First-principles data

monoclinic HfO2 (space group P21/c), Lu on Hf's site next to interstitial Cu, charge +1, spin 1/2, about C1 symmetry, nucleus: O with 1 Cu at 1.92 Å and 3 Hf at 2.14 to 2.21 Å, 1.92 Å from the atom with the most spin by r2SCAN on HSE06 geometries -> ¹⁷O quadrupole coupling constant -3.41 MHz, Voronoi atomic spin population ρ 0.104 electrons
monoclinic ZrO2 (space group P21/c), Se on O's site, charge +3, spin 1/2, on the O site with 3 Zr at a mean 2.09 Å, about C1 symmetry, nucleus: O with 4 Zr at 2.11 to 2.33 Å, 3.07 Å from the atom with the most spin by r2SCAN on HSE06 geometries (remark: this charge is never the stable one) -> ¹⁷O quadrupole coupling constant -0.93 MHz, Voronoi atomic spin population ρ 0.018 electrons
α-aluminum oxide, iridium replacing aluminum, charge +3, spin 3/2, about C3 symmetry, nucleus: O with 1 Ir at 1.87 Å and 3 Al at 1.93 to 2.12 Å, 1.87 Å from the atom with the most spin, mean of 3 alike by r2SCAN on HSE06 geometries -> ¹⁷O quadrupole coupling constant -3.87 MHz, Voronoi atomic spin population ρ 0.283 electrons